SnZn2S4 in I-42m, No. 121 / HSE06 / computed band gap Eg: 2.89 eV